First-principles data

## otherwise clean Si(001)-2×1, reaction F* + H* → HF(g) (recombinative desorption) at neighbouring atoms of two dimers in one row (Si-F and Ge-H), computational cell spanning 2.36 nm^2
r2SCAN+rVV10 results
remark: not checked against measurements; the reference surface relaxed to a lower form
energy of reaction including desorption of the gaseous product: 2.57 eV
ΔE to the adsorbed products (before desorption): 2.43 eV
gaseous product desorption energy: 0.14 eV